DFT results

| compound | symmetry | functional | shear modulus (VRH average) [GPa] | E_Hill [GPa] | Poisson's ratio (Hill) | v_L (polycrystal) [km/s] | v_t (polycrystal) [km/s] | Debye temperature from elastic constants [K] |
|---|---|---|---|---|---|---|---|---|
| cubic Ba₂AsTaO₆ | #225 | MACE-MPA-0 (machine-learned potential) | 60.70 | 159.2 | 0.311 | 5.594 | 2.929 | 398.1 |